We ran PBE0-D3(BJ) on r2SCAN+rVV10 geometries on the reaction Si-O + H2O → Si-OH + H-O of one molecule with one Si-O bond in amorphous SiOₓ with x = 1.75 (modelled as Si40O70) (at one 1.64 Å bond picked for a low transition state and for a low product, with the attacked Si bonded to 3 O and 1 Si, and the leaving O to 2 Si at an angle of 139° to the bond) (remark: the glass is a bond-switching model) and found that its calculated gap of the cell at Γ (before the molecule comes) is 6.37 eV, its calculated gap of the cell at Γ (with the molecule beside it, before it reacts) is 6.37 eV, its calculated gap of the cell at Γ (at the transition state) is 6.33 eV and its calculated gap of the cell at Γ (in the product) is 6.43 eV. When W at the (11-21)[1-100] symmetric tilt grain boundary of hcp Ru (areal solute density 1/0.84 nm⁻²) is calculated with RPBE (remark: the same calculation in r2SCAN missed its lab check), the segregation energy from a substitutional site in bulk Ru (negative if bound) (most stable site) is -0.15 eV. When missing oxygen atom in amorphous In-Ga-Zn oxide with In, Ga and Zn in the atomic ratio 2:1:2 (161-atom model no. 6, E<sub>F</sub> = E<sub>CBM</sub>, chemical potential from ½O<sub>2</sub>) is calculated with r2SCAN (remark: a learned potential made the glass; not checked against measurements), the formation energy at the most stable site (charge +2) is 1.39 eV and the formation energy at the most stable site (charge 0) is 2.59 eV. We ran r2SCAN ΔSCF on an O atom (of a hydroxyl; neighbours In at 2.25 Å (which has 6 O), Ga at 2.28 Å (5 O), In at 2.29 Å (4 O); H at 1.003 Å; 1.0 Å from the defect) at interstitial H (charge -1; as a hydroxyl; nearest metals In at 2.6 Å, In at 2.6 Å, In at 2.7 Å, Ga at 2.8 Å and Ga at 2.9 Å) in a-InGaO (In:Ga = 3:1) (remark: a learned potential made the glass; it may ionize in a larger cell; metals trap two of the electrons, and in HSE06 such forms are almost never as stable as charge +1; without the cell's charged background, about 0.2 eV higher per unit of positive charge) and found that its core-level O 1s binding-energy shift (relative to its element's mean in the defect-free film) is 0.81 eV. When the reaction O-H* + MoO2Cl2 → O-MoO2Cl* + HCl at a full inhibitor layer of (diethylamino)trimethylsilane (bound by SiMe3(NEt2) + H* → SiC3H9* + C4H11N; 2.8 per nm²), less one molecule per cell, on amorphous SiO2 with 4.1 OH per nm² (1.45 nm² cell) is calculated with rev-vdW-DF2//r2SCAN+rVV10 (remark: not checked against measurements; one patch of a glass that a learned potential made; the slab has a lower form), the transition-state energy (relative to the separated reactants) is 0.34 eV, the activation barrier (from the adsorbed state) is 0.75 eV, the reaction energy (from the separated reactants to the adsorbed products) is -0.18 eV and the reaction energy (from the separated reactants to the separated products) is 0.19 eV. We ran r2SCAN+rVV10 on the removal of one surface atom as IrBr3(g) on clean Ir(111) surface after uptake of 5.2 Br atoms/nm² (simulation cell with a 0.76 nm² cross-section parallel to the surface) (remark: not checked against measurements; an upper bound) and found that its removal energy (at the easiest site found, with any ligands taken from the surface) is 8.74 eV. We ran r2SCAN on a Zn atom (bonded to 4 O; 1.68 Å from the defect) at an O vacancy (charge 0; the missing O was bonded to 2 In, 1 Ga and 1 Zn; nearest metals Zn at 1.7 Å, Ga at 1.7 Å, In at 2.6 Å, In at 3.0 Å and In at 3.7 Å) in amorphous 3:2:1 indium-gallium-zinc oxide (remark: not checked against measurements; a learned potential made the glass; with the core hole its sign may differ) and found that its initial-state Zn 1s binding-energy shift (relative to its element's mean in the defect-free film) is 0.88 eV and its initial-state Zn 1s binding-energy shift (relative to the same atom without the defect) is 0.63 eV. When Ir migration by the vacancy mechanism in Al3Sc (space group Pm-3m) (on Al's site, paired with a vacancy of Al) is calculated with PBEsol on r2SCAN geometries (remark: the same calculation in r2SCAN missed its lab check), the activation energy of diffusion at a fixed vacancy concentration is 2.00 eV.